## Bi4O7 (P-1), +3% biaxial strain in the (100) plane
SevenNet-l3i5 (machine-learned potential) results
energy relative to the unstrained cell: 12.29 meV/atom
mean in-plane stress, positive in tension: 3.794 GPa

## orthorhombic InGaPSb (Pmm2), under uniaxial strain of +1.5% in the [100] direction
DFT-PBEsol results
energy relative to the unstrained cell: 1.428 meV/atom
uniaxial stress, positive in tension: 1.130 GPa

## orthorhombic TiIr (Cmmm), (001) biaxial strain, ε = -1.5%
MACE-MPA-0 (machine-learned potential) results
energy relative to the unstrained cell: 7.907 meV/atom
mean in-plane stress, positive in tension: -5.547 GPa

## Al3GaC2O2 (Fmm2), -0.8% uniaxial strain along [010]
DFT-r2SCAN results
energy relative to the unstrained cell: 0.544 meV/atom
uniaxial stress, positive in tension: -1.919 GPa